DFT results

compound  space group  case  method  result
MoTiSe<sub>4</sub>  P-6m2  ε_[0001] = -1%, uniaxial  PBE+D3(BJ)  lattice constant a 3.358 Å; cell parameter along the c axis 12.35 Å; density 6.334 g cm⁻³; avg. NN distance r<sub>NN</sub> 2.538 Å; distance from titanium to the closest atom in its first coordination shell 2.536 Å; maximum first-shell Ti–neighbour separation r<sub>max</sub> 2.536 Å
Pr2NiSi2  C2/m  -  PBE  volume 21.3 Å³/atom
NbTaLi<sub>2</sub>O<sub>6</sub>  Amm2  (100)-plane biaxial strain: +0.75%  PBE  theoretical E<sub>g</sub> 3.46 eV
InAgS<sub>2</sub>  I-42d  in the AgInSe<sub>2</sub> lattice  PBE  avg. NN distance r<sub>NN</sub> 2.627 Å; average S-site bond length (4 nearest neighbors) 2.662 Å